First-principles data

r2SCAN meta-GGA predicts that Zr5Ge4 (P41212) has a ΔEf of -0.92 eV per atom.